Computed values

RuZr2 (P4/mmm, no. 123) / r2SCAN meta-GGA / energy of formation: -0.46 eV/atom
Hf2InSc2N3 (P6_3/mmc, no. 194) / r2SCAN meta-GGA / energy of formation: -1.65 eV/atom
NaCl-type magnesium selenide / B3LYP / energy of formation: -1.46 eV/atom; vs experiment: formation enthalpy = -272 kJ/mol, or -1.41 eV/atom (NaCl type (B1), 298 K)
AgNa3Se2 (Ibam, no. 72) / r2SCAN meta-GGA / energy of formation: -0.96 eV/atom
Au2Y3 (P4/mbm, no. 127) / r2SCAN meta-GGA / energy of formation: -0.76 eV/atom
Cs2AgNbS4 (Fddd) / r2SCAN meta-GGA / energy of formation: -1.25 eV/atom
Sr26InO27 (Fm-3m) / r²SCAN0 / energy of formation: -2.87 eV/atom
Nb5Mg2O9 (P4/mmm, no. 123) / r2SCAN meta-GGA / energy of formation: -2.29 eV/atom
InV7 (I4/mmm, no. 139) / DFT (PBEsol) / energy of formation: 0.06 eV/atom
TcZr15O32 (P1, no. 1) / r2SCAN meta-GGA / energy of formation: -3.60 eV/atom
Hf3ScN4 (Pm-3m, no. 221) / r²SCAN+rVV10 / energy of formation: -2.09 eV/atom
chalcopyrite cadmium germanium diphosphide / r²SCANh / energy of formation: -0.18 eV/atom; vs experiment: formation enthalpy = -97.2 kJ/mol
GeSiSe3 (C2/m, no. 12) / rev-vdW-DF2 / energy of formation: -0.29 eV/atom
Cu10Sn3 (P63/m) / r2SCAN meta-GGA / energy of formation: 0.03 eV/atom
HfNbB3 (Cmcm) / DFT (PBEsol) / energy of formation: -0.97 eV/atom
KSbTe2 (R-3m, no. 166) / r²SCANh / energy of formation: -0.62 eV/atom
La3O3Se (R-3, no. 148) / r2SCAN meta-GGA / energy of formation: -3.28 eV/atom
Hf3Zr2Si4 (P41212) / r2SCAN meta-GGA / energy of formation: -0.92 eV/atom
In7SbAs8S32 (I-4) / HSEsol / energy of formation: -0.24 eV/atom
Al2Fe (Cm, no. 8), spin polarisation off / r2SCAN meta-GGA / energy of formation: -0.20 eV/atom; vs experiment: Al2Fe (P-1): formation enthalpy = -81.46 kJ/mol (298 K)
La16Ir16Si8S (P1), no spin / r2SCAN meta-GGA / energy of formation: -0.93 eV/atom
RuMgLa (C2/m, no. 12) / r2SCAN meta-GGA / energy of formation: -0.20 eV/atom
scandium(III) fluoride (P6/mmm, no. 191) / r²SCAN+rVV10 / energy of formation: -4.26 eV/atom; vs experiment: ScF3 (Pm-3m): formation enthalpy = -1612 kJ/mol
Ti12Sn3GeO32 (C2) / r²SCANh / energy of formation: -2.96 eV/atom